Computed values

InNi2Ag (P63/mmc) by HSE12 => DOS within ~0.2 eV of EF 0.328 states/eV per atom